First-principles data

r²SCAN+U+rVV10 gives CrF4 in C2/c, no. 15 a ratio of bulk modulus to shear modulus of 1.17, a longitudinal wave speed cL of 3.93 km s⁻¹, a vt of 2.49 km s⁻¹, an average elastic wave velocity vm of 2.74 km s⁻¹, a Debye temp. of 359 K and a glass limit of κ_lat of 0.96 W m-1 K-1.